Relaxed structures from a DFT study of Mo(cyclo[CCHCHCHCH])Cp adsorbed on Mo(111)

They can include metastable forms and reference structures, such as a clean host or a free molecule. Learned potentials proposed many of the starting structures, and made any amorphous part.

A slab (C10H9Mo109), relaxed in rev-vdW-DF2 with the first 54 atoms held:
128
Lattice="13.3588 0 0 -6.6794 11.5691 0 0 0 27.5" pbc="T T F"
Mo 0 2.571 6
Mo 4.453 2.571 6
Mo 8.906 2.571 6
Mo -2.226 6.427 6
Mo 2.227 6.427 6
Mo 6.679 6.427 6
Mo -4.453 10.284 6
Mo 0 10.284 6
Mo 4.453 10.284 6
Mo 2.227 1.286 6.909
Mo 6.679 1.286 6.909
Mo 11.132 1.286 6.909
Mo 0 5.142 6.909
Mo 4.453 5.142 6.909
Mo 8.906 5.142 6.909
Mo -2.226 8.998 6.909
Mo 2.226 8.998 6.909
Mo 6.679 8.998 6.909
Mo 0 0 7.818
Mo 4.453 0 7.818
Mo 8.906 0 7.818
Mo -2.227 3.856 7.818
Mo 2.226 3.856 7.818
Mo 6.679 3.856 7.818
Mo -4.453 7.713 7.818
Mo 0 7.713 7.818
Mo 4.453 7.713 7.818
Mo 0 2.571 8.727
Mo 4.453 2.571 8.727
Mo 8.906 2.571 8.727
Mo -2.226 6.427 8.727
Mo 2.227 6.427 8.727
Mo 6.679 6.427 8.727
Mo -4.453 10.284 8.727
Mo 0 10.284 8.727
Mo 4.453 10.284 8.727
Mo 2.227 1.286 9.636
Mo 6.679 1.286 9.636
Mo 11.132 1.286 9.636
Mo 0 5.142 9.636
Mo 4.453 5.142 9.636
Mo 8.906 5.142 9.636
Mo -2.226 8.998 9.636
Mo 2.226 8.998 9.636
Mo 6.679 8.998 9.636
Mo 0 0 10.545
Mo 4.453 0 10.545
Mo 8.906 0 10.545
Mo -2.227 3.856 10.545
Mo 2.226 3.856 10.545
Mo 6.679 3.856 10.545
Mo -4.453 7.713 10.545
Mo 0 7.713 10.545
Mo 4.453 7.713 10.545
Mo 0.007 2.564 11.464
Mo 4.448 2.569 11.475
Mo 8.904 2.572 11.471
Mo -2.232 6.437 11.468
Mo 2.226 6.425 11.451
Mo 6.681 6.431 11.464
Mo -4.454 10.285 11.455
Mo -0.005 10.282 11.479
Mo 4.462 10.282 11.467
Mo 2.23 1.288 12.401
Mo 6.694 1.291 12.407
Mo 11.128 1.286 12.39
Mo -0.006 5.14 12.389
Mo 4.447 5.143 12.392
Mo 8.906 5.138 12.389
Mo -2.217 8.995 12.398
Mo 2.228 8.994 12.4
Mo 6.691 9.002 12.361
Mo 4.463 0.001 13.316
Mo 2.224 3.849 13.291
Mo -2.218 3.862 13.294
Mo 6.663 3.858 13.289
Mo -0.007 7.713 13.294
Mo 4.46 7.715 13.279
Mo 8.887 7.731 13.295
Mo -6.666 11.549 13.302
Mo 2.227 11.552 13.295
Mo 2.223 6.423 14.238
Mo 6.68 6.433 14.204
Mo -4.402 10.298 14.157
Mo 4.463 10.262 14.239
Mo -0.008 2.548 14.267
Mo 4.452 2.523 14.256
Mo 8.929 2.578 14.278
Mo -2.267 6.436 14.264
Mo -0.04 10.303 14.264
Mo 6.705 1.301 15.027
Mo 11.128 1.28 15.02
Mo -0.01 5.139 15.006
Mo 8.892 5.132 15.011
Mo 4.442 5.168 15.019
Mo 2.239 8.969 15.024
Mo 2.228 1.305 15.059
Mo -2.189 8.98 15.065
Mo 6.652 8.985 15.086
Mo -2.212 3.867 15.744
Mo 2.201 3.878 15.743
Mo 6.681 3.891 15.721
Mo 0.01 7.679 15.748
Mo 2.279 11.55 15.725
Mo -0.01 0.036 15.806
Mo -4.44 7.724 15.903
Mo 4.45 7.689 15.851
Mo 4.462 0.014 16.105
Mo -4.442 10.241 16.662
C 6.02 8.35 17.166
H 7.146 6.451 17.617
C 7.156 7.542 17.597
C 6.392 9.709 17.56
H 5.636 10.516 17.638
H 6.793 1.232 17.804
C 5.821 0.747 17.902
H 4.402 2.487 17.942
C 4.565 1.415 18.022
H -0.326 10.138 18.027
C -1.084 10.916 18.053
C 3.568 0.441 18.316
C 8.119 8.346 18.288
C -2.477 10.722 18.329
C 7.603 9.7 18.374
H 2.533 0.667 18.571
H -2.91 9.777 18.661
H -4.452 7.941 18.928
H -5.574 10.376 19.213
